First-principles data

With HSE06 with spin–orbit coupling, we obtain for free holes in Ag8Te3Se [#1] a highest power factor over relaxation time (300 K) of 9.7 ×10¹⁰ W/(m K² s), a highest power factor over relaxation time (600 K) of 19 ×10¹⁰ W/(m K² s) and a highest power factor over relaxation time (900 K) of 27 ×10¹⁰ W/(m K² s).